Calculated properties

According to r2SCAN, an O atom (bonded to 3 In and 1 Ga; 3.19 Å from the defect) at interstitial H (charge +1; as a hydroxyl; nearest metals In at 2.5 Å, In at 2.6 Å, In at 2.7 Å, In at 2.7 Å and Ga at 3.2 Å) in amorphous oxide of In and Ga in the atomic ratio 2:1 (remark: not checked against measurements; a learned potential made the glass; without the cell's charged background, about 0.2 eV higher per unit of positive charge; with the core hole its sign may differ) has an initial-state O 1s binding-energy shift (relative to its element's mean in the defect-free film) of -0.06 eV and an initial-state O 1s binding-energy shift (relative to the same atom without the defect) of -0.09 eV.
At the r2SCAN level, a complex of fluorine in an interstitial position and a calcium dopant on a gallium site in α-GaN (charge -1, C1 symmetry, local vibrational mode: the 3rd highest of 9, mostly of atoms other than the defect's F) (remark: may lie within the host's longitudinal optical band) shows a share of the mode's kinetic energy (on an N 2.27 Å from the defect's F) of 0.64 and a share of the mode's kinetic energy (on the defect's F) of 0.03.
At the HSE06-D3(BJ)//r2SCAN+rVV10 level, the etch step HBr(g) → Br (on 1 Zr) + H (on 1 O), with the surface's Zr-F and Zr-F formed, and O-Zr and Zr-F parted (HBr splitting its H-Br bond, starting over Zr and O) on fluorinated monoclinic ZrO2(-111), with 18.0 F per nm² (1.33 nm² cell) (remark: not checked against measurements; the surface is metastable, as it has a lower form) shows an adsorption energy before reaction (negative if bound) of -0.40 eV and a reaction energy (from the separated reactants to the product) of 0.49 eV.
According to DD-PBE0 on HSE06 geometries, a complex of a titanium dopant on a gallium site and a carbon dopant on an oxygen site in β-Ga2O3 [C2/m] (charge 0, spin 1/2, on the Ga site with 6 O at a mean 2.00 Å and the O site with 3 Ga at a mean 1.87 Å, about Cs symmetry, nucleus: Ga with 3 O at 1.86 to 1.89 Å and 1 C at 1.89 Å, 1.89 Å from the atom with the most spin, mean of 2 alike) (remark: this charge is never the stable one; the isotropic part lacks core polarization) has an isotropic ⁶⁹Ga hyperfine coupling a of -124 MHz and an axial ⁶⁹Ga hyperfine coupling b (A∥ = a + 2b) of 4.01 MHz.
At the PBEsol on HSE06 geometries level, a complex of a magnesium dopant on an aluminum site and a chlorine dopant on an oxygen site in alpha-Al2O3 [R-3c] (charge +1, spin 1/2, about C1 symmetry, nucleus: Al with 6 O at 1.86 to 1.96 Å, 1.96 Å from the atom with the most spin) (remark: this charge is never the stable one; the isotropic part lacks core polarization) shows an isotropic ²⁷Al hyperfine coupling a of -11.2 MHz and an axial ²⁷Al hyperfine coupling b (A∥ = a + 2b) of 0.62 MHz.
At the G0W0@ωB97X-D3(BJ)//ωB97X-D3(BJ) level, gaseous GeMe3(dmp) (name: (3-dimethylaminopropyl)trimethylgermane) (remark: not checked against measurements) shows a binding energy of occupied level 21 (counted from the highest, with levels of like energy grouped) of 28.4 eV.
At the optB88-vdW//rev-vdW-DF2 level, HCOOH adsorbed on Rh(111) precovered with 9.9 F per nm² (1.01 nm² cell) (remark: the same calculation in rev-vdW-DF2 missed its lab check on clean surfaces) shows an adsorption energy (negative if bound) of -1.51 eV.
At the HSE06 level, N on O's site next to N on O's site in hexagonal La2O3 [P-3m1] (charge +2, spin 1, on the O site with 6 La at a mean 2.73 Å and the O site with 4 La at a mean 2.39 Å, about Cs symmetry, nucleus: N with 1 N at 1.26 Å and 3 La at 2.46 to 2.61 Å, part of the defect, 1.26 Å from the atom with the most spin) shows an isotropic ¹⁴N hyperfine coupling a of 8.44 MHz, an axial ¹⁴N hyperfine coupling b (A∥ = a + 2b) of -10.5 MHz, a net spin on the atom (in its Voronoi cell) of 0.809 electrons, a net s spin on the atom (in its PAW sphere) of 0.015 electrons and a net p spin on the atom (in its PAW sphere) of 0.497 electrons.